Computed values

According to PBE0, In3Ga2AlP6 in No. 156 has a theoretical largest gap near E_F of 2.318 eV and a theoretical E_LUMO − E_HOMO of 2.318 eV.
At the PBE0@PBE level, a neutral selenium-site vacancy in hexagonal ZnSe (supercell of 36 atoms) shows a theoretical largest gap near E_F of 3.233 eV and a theoretical E_LUMO − E_HOMO of 3.233 eV. Experimentally, undoped ZnSe (wurtzite, P63mc) has a band gap of 2.8 eV (300 K, direct).
At the HSE06@PBE level, PbCdSSe in No. 160 shows a theoretical largest gap near E_F of 1.064 eV and a theoretical E_LUMO − E_HOMO of 1.064 eV.
At the HSE03 level, a neutral lanthanum-site vacancy in Ba2LaNbO6 in No. 12 (supercell of 40 atoms) shows a theoretical largest gap near E_F of 2.269 eV, a theoretical E_LUMO − E_HOMO of 0.090 eV, a net spin magnetic moment per cell of 3 Bohr magnetons and a maximum site-projected spin moment of 0.617 Bohr magnetons.